Q: What does TM give for cubic NbBaO3?
A: The DOS within ~0.4 eV of EF is 0.258 states/eV per atom.